DFT results

AgLi2S2Se2Ta [Fmm2, #42] by PBEsol (remark: doubtful) -> reciprocal of the direction-averaged inverse hole effective mass 1.069 m₀
Bi2Sb2STe5 [R3m], -1% uniaxial strain along [11-20] by r2SCAN+D3(BJ) -> reciprocal of the direction-averaged inverse hole effective mass 0.326 m₀, strain energy per atom 0.578 meV/atom, σ_uniaxial (tensile > 0) -0.570 GPa
CsSbTe2 [R3m, #160], shear strain of +2.4% between the [0001] and [11-20] directions by PBEsol (remark: doubtful) -> reciprocal of the direction-averaged inverse hole effective mass 1.335 m₀
Cd3Se3Te2Zn2 [Cm, #8], uniaxial strain ∥ [100]: -0.75% by r²SCAN (remark: doubtful) -> reciprocal of the direction-averaged inverse hole effective mass 0.445 m₀
Ag3P11 [Cm] by r²SCAN -> reciprocal of the direction-averaged inverse hole effective mass 0.353 m₀
zinc-blende indium phosphide [F-43m, #216], shear strain of +6.75% between the [001] and [110] directions by optB86b-vdW (remark: doubtful: the gap is so narrow that the bands may be inverted) -> reciprocal of the direction-averaged inverse hole effective mass 0.135 m₀ [experiment: unstrained InP (F-43m): hole mass = 0.64 m_e]
calcium stannate (CaSnO3) [P4/mbm, #127], with the lattice vectors of CaZrO3 by PBEsol -> reciprocal of the direction-averaged inverse hole effective mass 1.013 m₀, median ħω of optical transitions 7.621 eV
AuBa2FO2 [R-3m, #166] by PBEsol (remark: doubtful) -> reciprocal of the direction-averaged inverse hole effective mass 3.707 m₀